gallium phosphide (GaP), complex of an interstitial H atom and the Ga vacancy, charge -1, spin 1/2, about Cs symmetry, nucleus: P with 3 Ga at 2.32 to 2.34 Å, 3.67 Å from the atom with the most spin, mean of 2 alike by HSE06 (remark: the isotropic part lacks core polarization) → isotropic ³¹P hyperfine coupling a 105 MHz, axial ³¹P hyperfine coupling b (A∥ = a + 2b) 16.4 MHz
indium phosphide (InP), Au dopant on an In site, charge +1, spin 3/2, about Td symmetry, nucleus: P with 4 In at 2.56 to 2.57 Å, 6.42 Å from the atom with the most spin, mean of 12 alike by HSE06 (remark: the ground state is unsure; the isotropic part lacks core polarization) → isotropic ³¹P hyperfine coupling a 6.93 MHz, axial ³¹P hyperfine coupling b (A∥ = a + 2b) 4.75 MHz